Computed values

* monoclinic zirconia (P21/c), Ga_Zr-Hf_Zr associate, charge 0, spin 1/2, about C1 symmetry, nucleus: Zr with 7 O at 2.03 to 2.28 Å, 2.28 Å from the atom with the most spin: r2SCAN on HSE06 geometries (remark: a lower, rearranged state exists; the isotropic part lacks core polarization; in a test radical the isotropic part was over 25% off the all-electron value) ⁹¹Zr anisotropic hyperfine coupling constant b (A∥ = a + 2b) 0.61 MHz
* alpha-quartz silica (P3221), Zr_Si-F_i associate, charge 0, spin 1/2, about C1 symmetry, nucleus: Zr with 4 O at 1.91 to 2.16 Å and 1 F at 2.07 Å, part of the defect, 2.16 Å from the atom with the most spin: PBEsol on HSE06 geometries (remark: the isotropic part lacks core polarization) ⁹¹Zr anisotropic hyperfine coupling constant b (A∥ = a + 2b) -1.48 MHz
* cubic yttrium oxide, Ca_Y-Zr_Y associate, charge +1, spin 1/2, on the Y site with 6 O at a mean 2.28 Å and the Y site with 6 O at a mean 2.28 Å, about C1 symmetry, nucleus: Zr with 6 O at 2.07 to 2.22 Å, part of the defect, 5.59 Å from the atom with the most spin: DD-PBE0 on HSE06 geometries (remark: the isotropic part lacks core polarization) ⁹¹Zr anisotropic hyperfine coupling constant b (A∥ = a + 2b) -0.04 MHz
* ordered Hf0.5Zr0.5O2 (Pc), Al_Hf-W_Hf associate, polar orthorhombic phase, Hf and Zr in alternate (001) planes, charge -2, spin 3/2, about C1 symmetry, nucleus: Zr with 7 O at 2.04 to 2.24 Å, 3.39 Å from the atom with the most spin: HSE (remark: hardly checked against measurements for such a metal; the isotropic part lacks core polarization) ⁹¹Zr anisotropic hyperfine coupling constant b (A∥ = a + 2b) 0.28 MHz
* hexagonal La2O3 (P-3m1), F on O's site next to Zr on La's site, charge +1, spin 1/2, on the O site with 6 La at a mean 2.73 Å, about C1 symmetry, nucleus: Zr with 5 O at 2.06 to 2.16 Å, part of the defect and with the most spin: HSE (remark: hardly checked against measurements for such a metal; the orbital term is left out, and may be large; the isotropic part lacks core polarization) ⁹¹Zr anisotropic hyperfine coupling constant b (A∥ = a + 2b) -7.14 MHz
* zircon-type ZrSiO4, La_Zr-H_i associate, charge +2, spin 1, about C1 symmetry, nucleus: Zr with 8 O at 2.05 to 2.31 Å, 8.31 Å from the atom with the most spin: r2SCAN on HSE06 geometries (remark: the defect's images may have set the spin's place; the isotropic part lacks core polarization; in a test radical the isotropic part was over 25% off the all-electron value) ⁹¹Zr anisotropic hyperfine coupling constant b (A∥ = a + 2b) -0.18 MHz
* α-alumina (R-3c), C_Al-Zr_Al associate, charge -1, spin 1/2, about C1 symmetry, nucleus: Zr with 7 O at 1.91 to 2.82 Å and 1 C at 2.24 Å, part of the defect, 2.24 Å from the atom with the most spin: HSE (remark: this charge is never the stable one; the isotropic part lacks core polarization) ⁹¹Zr anisotropic hyperfine coupling constant b (A∥ = a + 2b) -7.91 MHz
* m-hafnium oxide, Ti_Hf-Zr_Hf associate, charge +1, spin 1/2, about C1 symmetry, nucleus: Zr with 7 O at 2.03 to 2.24 Å, part of the defect, 2.24 Å from the atom with the most spin: DD-PBE0 on HSE06 geometries (remark: hardly checked against measurements for such a metal; the isotropic part lacks core polarization) ⁹¹Zr anisotropic hyperfine coupling constant b (A∥ = a + 2b) 0.46 MHz